{"formula": "(101)-oriented alpha-cristobalite SiO2 with 4.9 Q3 Si-OH surface sites per nm²", "case": "band of the O-H stretch of weakly hydrogen-bonded OH bonded to Si (the higher in wavenumber of 2 such; one mode per cell) at the reacting site before the step O-HfCl3* + NH3 → O-HfCl2(NH2)* + HCl (earlier: HfCl4 binds at O-H and loses Cl as HCl), slab model with a cell area of 1.6 nm²", "xc": "r²SCAN+rVV10", "remark": "not checked against measurements", "infrared intensity (per cell, field normal to the surface) [km/mol]": 2.7}
{"formula": "a-InGaZnO4 (cooling rate 270 K/ps)", "case": "O atom (bonded to 3 In; 2.89 Å from the defect) at interstitial H (charge +1; as a hydroxyl; nearest metals Ga at 2.4 Å, Ga at 2.6 Å, In at 2.7 Å, In at 2.8 Å and Ga at 2.9 Å)", "xc": "HSE06 on r²SCAN geometries", "remark": "such values missed their lab check; a learned potential made the glass", "quadrupole coupling C_Q of ¹⁷O [MHz]": 4.66}
{"formula": "initially clean amorphous HfO2 after adsorption of 15.1 HF/nm²", "case": "removal of one surface atom as H2O(g), in-plane supercell area: 1.20 nm2", "xc": "RPBE//r²SCAN+rVV10", "remark": "not checked against measurements; a rebuilt layer, which a real surface needn't reach; an upper bound; one patch of a glass that a learned potential made", "removal energy (at the easiest site found, with any ligands taken from the surface) [eV]": 0.44}
{"formula": "decomposition of adsorbed Ta(NH3)Cl4 to adsorbed Ta(NH2)Cl4 and adsorbed H on the nitrogen-terminated (10-11) face of ε-TaN", "xc": "harmonic transition-state theory on RPBE//rev-vdW-DF2", "log10 of the forward rate constant in s⁻¹ (200 °C)": 1.6, "log10 of the forward rate constant in s⁻¹ (300 °C)": 3.5, "log10 of the forward rate constant in s⁻¹ (400 °C)": 4.9}
{"formula": "the reaction Co(CO)3(NO)(g) + Al(CH3)3(g) → CoAl(s) + HCN(g) + 4 CO(g) + 2 H2(g) + CH4(g)", "xc": "ωB97M-V with measured sublimation enthalpies and rev-vdW-DF2's formation energy of the solid", "remark": "this method missed its lab check", "reaction enthalpy at 298 K [eV]": -1.36}
{"formula": "ion-pair production in the gas phase (e + ZrF4(OH2) → H2O⁺ + ZrF4⁻ + e)", "xc": "B2GP-PLYP-D3(BJ)//ωB97X-D3(BJ)", "remark": "not checked against measurements", "thermochemical threshold energy at 0 K [eV]": 12.64}
{"formula": "OH-terminated amorphous Al2O3 (7.2 OH nm⁻²)", "case": "GeH4 adsorbed, 1.11 nm² periodic slab model", "xc": "transition-state theory on ωB97M-V//r²SCAN+rVV10", "remark": "not checked against measurements; includes a surface proton's move; one patch of a glass that a learned potential made; the slab has a lower form", "Arrhenius activation energy of molecular desorption (250 °C) [eV]": 0.35, "log10 of the rate constant of molecular desorption in s⁻¹ (150 °C)": 10.3, "log10 of the rate constant of molecular desorption in s⁻¹ (250 °C)": 11.1, "log10 of the rate constant of molecular desorption in s⁻¹ (350 °C)": 11.6, "log10 of the rate constant of molecular desorption in s⁻¹ (450 °C)": 12.0}
{"formula": "tantalum(V) nitride", "sg": "Cmcm", "case": "interstitial boron atom, Δμi = 0 for all elements, relative to the elemental phases", "xc": "rev-vdW-DF2 with HSE06 band edges", "remark": "a lower state may be missing; not checked against measurements", "formation energy with Fermi level in mid gap [eV]": -1.47, "most stable charge with Fermi level in mid gap [e]": 3}
{"formula": "isolated He⁰–Al⁰ atom pair", "case": "Al → He (at rest), vs. E_lab, classical scattering on the repulsive part of V(r), lowest state found", "xc": "scalar-relativistic r²SCAN", "remark": "not checked against measurements", "nuclear stopping cross section (at 774 eV) [eV Å²]": 193, "nuclear stopping cross section (at 2322 eV) [eV Å²]": 235, "nuclear stopping cross section (at 7741 eV) [eV Å²]": 232, "nuclear stopping cross section (at 23223 eV) [eV Å²]": 199}
{"formula": "OH-terminated amorphous Ta2O5 (4.7 OH nm⁻²)", "case": "MoCl5 adsorbed on a full inhibitor layer of acetic acid (bound by AcOH + OH* → C2H3O2* + H2O; 3.9 per nm²), 1.27 nm² periodic slab model", "xc": "r²SCAN+rVV10", "remark": "one patch of a glass that a learned potential made; the slab has a lower form", "shortest distance from the molecule's Mo to an inhibitor's O [Å]": 2.03, "height of the precursor's Mo above the undisturbed layer's top heavy atom [Å]": -0.1, "net Bader charge of the adsorbed molecule [e]": -0.22}
{"formula": "Bi-doped Ge (Fd-3m, 8.1×10²⁰ cm⁻³, 1.85 at.% substitutional Bi)", "case": "periodic dopants in charge state q = 0, undoped lattice parameters from r2SCAN, w/o SOC, CB edge taken as Ec(L)", "xc": "LAK on r²SCAN geometries", "remark": "not checked against measurements", "Fermi level above the conduction band edge (undoped host with as many electrons in rigid bands) [eV]": 0.399, "density of states at the Fermi level (undoped host with as many electrons in rigid bands) [per eV per cm³]": 5.4e+21}
{"formula": "loss of one H atom from adsorbed CH3CNCH to the Ir(111) surface, leaving CH2CNCH* and H*", "xc": "RPBE//rev-vdW-DF2", "activation barrier from the adsorbed reactant [eV]": 0.73}
{"formula": "CH2C(C)C(CH2)CH2 + O → CH2C(C)C(CH)CH2 + OH reaction with all species adsorbed on Ru(10-15)", "xc": "harmonic transition-state theory on RPBE//rev-vdW-DF2", "log10 of the forward rate constant in s⁻¹ (200 °C, per site at unit coverages)": -6.7, "log10 of the forward rate constant in s⁻¹ (300 °C, per site at unit coverages)": -3.3, "log10 of the forward rate constant in s⁻¹ (400 °C, per site at unit coverages)": -0.9, "log10 of the backward rate constant in s⁻¹ (300 °C, per site at unit coverages)": -1.2}
{"formula": "c-CeO2(110) (fluorite, Fm-3m, free-standing slab, 8 cation layers)", "case": "2 O replaced by 2 F apiece on each surface per 42 Å² cell", "xc": "r²SCAN+rVV10", "remark": "not checked against measurements", "spacing between cation layers 1 and 2 (counted from the surface, mean of both faces) [Å]": 1.937, "spacing between cation layers 2 and 3 (counted from the surface, mean of both faces) [Å]": 1.906, "spacing between cation layers 3 and 4 (counted from the surface, mean of both faces) [Å]": 1.926, "spacing between cation layers 4 and 5 (counted from the surface, mean of both faces) [Å]": 1.913}
{"formula": "dissociative electron attachment to gas-phase GeBrI yielding I⁻ and GeBr", "xc": "B2GP-PLYP-D3(BJ)//ωB97X-D3(BJ)", "remark": "not checked against measurements", "thermochemical threshold energy at 0 K [eV]": -0.14}
{"formula": "Mo(110), with half a layer of O in threefold hollows (2×1)", "case": "O atom (in C6H15O3Si; bonded to C and Si; one of 2 alike) of reacted Si(OEt)4 (split into C6H15O3Si (on Mo and O) and C2H5O (on Mo)), coverage 0.89 per nm²", "xc": "r²SCAN ΔSCF on r²SCAN+rVV10 geometries", "remark": "its lab check passed, but had no case like this; other products may be lower; the hole is probably overscreened in this small cell", "core-level O 1s binding energy (from the Fermi level, calibrated to one measured line) [eV]": 532.56}